Simulation summary

formula	space group	method	remark	energy of mixing from V2MoO8 and Nb2MoO8 in the Cm structure [meV/atom]
MoVNbO8	Cm	DFT-r2SCAN	doubtful: the cell and its end members may not have kept one structure	8.920